DFT results

Ba5 Sr6 (space group Immm, #71) was studied in r²SCAN, where its mean Bader charge (Ba) equals 0.25 e and its mean Bader charge (Sr) equals -0.21 e. Within r2SCAN shifted to the HSE06 gap, Cd1 F9 Mg2 Tl3 (space group P-3m1, #164) is found to have a refractive index at long wavelengths of 1.77, an electronic permittivity of 3.14, a refractive index at 589 nm of 1.80, a birefringence at long wavelengths of 0.000, a birefringence at 589 nm of 0.000 and a Abbe number of 34.